* Y2CuSn in P4/mmm, #123, using the Y2AgSn cell parameters: HSE06 (remark: without LO-TO splitting) highest Γ-point phonon frequency 180 cm^-1
* MnIr3 in P2/m: PBEsol ΔHf -0.10 eV per atom
* Sc4In3N7 in R3m, -3% uniaxial strain along [0001]: r2SCAN static εr 37.7
* LaCuGa2 in R-3m, #166: AM05 ΔHf -0.49 eV per atom